With PBEsol, we obtain for the (11-20) surface of MgGeSb2 in P3m1 (6.6 Å film) a work function of 4.87 eV.

With OFR2, we obtain for W replacing Mo in NiRu₃Mo₂ in P6̄m2, hexagonal (W doping level: 25%) a DOS within ~0.4 eV of EF of 1.118 states/eV per atom and a spin polarization ratio near the Fermi energy of -7.72 %.

Calculations on Al₃Ga₂As₄Sb(010) surface in Imm2, orthorhombic (film thickness 8.2 Å) with HSE06 yield a calculated direct gap Eg,dir of 1.645 eV.

With DSH, we obtain for neutral antisite Hg on the Cd sublattice in HgCdTe₂ in P2₁/c, monoclinic (32-site supercell) a calculated largest energy gap near the Fermi level of 1.400 eV and a calculated HOMO-LUMO gap of 1.400 eV.

Calculations on a neutral vacant S site (site 2 of 3) in Ca₆S₅ in C2/m, monoclinic (33-atom supercell, S-rich conditions) with MACE-MPA-0 (machine-learned potential) yield a formation enthalpy of 4.72 eV.

With HSE12s, we obtain for Mg₅Se₄Te(100) surface in I4̄m2, tetragonal (film thickness 6.4 Å) an ionization potential (IP) of 5.93 eV.

Calculations on Zn₄Pt₂La(100) surface in P4₂/mnm, tetragonal (film thickness 11.3 Å) with PBEsol yield a work function of 4.21 eV.

Calculations on Ge replacing Sb (next to 2 Al and 2 In) in Al₃InAsSb₃ in Pm, monoclinic (site fraction 1/12) with r2SCAN yield a calculated largest energy gap near the Fermi level of 0.493 eV and a calculated HOMO-LUMO gap of 0.000 eV.

Calculations on Ce replacing Sr in SnSrO₃ in Imma, orthorhombic (Ce doping level: 25%) with r2SCAN (remark: doubtful: the moment doesn't fit the electron count, so bands are partly filled on this k-mesh) yield a net spin magnetisation per cell of 1.21 μB and a largest on-site spin moment of 1.100 μB.

Calculations on Pb replacing Si (9-fold site) in Rh₆BaSi₄ in P6̄m2, hexagonal (site fraction 1/12) with BEEF-vdW (remark: doubtful: it includes the strain energy of another functional's geometry) yield a substitutional energy of 3.56 eV.

Calculations on Cu₂NiPd₃(110) surface in P4/mmm, tetragonal (film thickness 6.2 Å) with PET-OMat-S (machine-learned potential) yield a surface energy σ of 1.49 J m-2.

With DD-RSH-CAM, we obtain for La replacing Ba in BaO in P4₂/mnm, tetragonal (site fraction 1/16) (remark: doubtful) a net spin magnetisation per cell of 1 μB.